DFT results

With optB86b-vdW on r²SCAN geometries, we obtain for Mg impurity in WC (space group P-6m2) (rich limits from the elemental reference phases or the onset of spontaneous vacancy formation, neglecting secondary compound phases) (remark: the same calculation in r2SCAN missed its lab check; may not be converged with the cell's size; this route is in doubt) an equilibrium activation energy for diffusion by the W vacancy mechanism, relative to its most stable site (W-rich limit) of 9.25 eV and a Q (V_W mechanism, equilibrium, C-rich, from the most stable site) of 8.76 eV.
Calculations on Si impurity in W2C (space group P-31m) (rich limits from the elemental reference phases or the onset of spontaneous vacancy formation, neglecting secondary compound phases) with RPBE on r²SCAN geometries (remark: the same calculation in r2SCAN missed its lab check) yield an equilibrium activation energy for diffusion by the W vacancy mechanism, relative to its most stable site (W-rich limit) of 3.09 eV and a Q (V_W mechanism, equilibrium, C-rich, from the most stable site) of 3.03 eV.
With PBEsol on r²SCAN geometries, we obtain for Ag impurity in WSi2 (space group I4/mmm) (rich limits from the elemental reference phases or the onset of spontaneous vacancy formation, neglecting secondary compound phases) (remark: the same calculation in r2SCAN missed its lab check; may not be converged with the cell's size; this route is in doubt) an equilibrium activation energy for diffusion by the W vacancy mechanism, relative to its most stable site (W-rich limit) of 11.50 eV, a Q (V_Si mechanism, equilibrium, W-rich, from the most stable site) of 2.52 eV, a Q (V_W mechanism, equilibrium, Si-rich, from the most stable site) of 8.41 eV and an equilibrium activation energy for diffusion by the Si vacancy mechanism, relative to its most stable site (Si-rich limit) of 3.45 eV.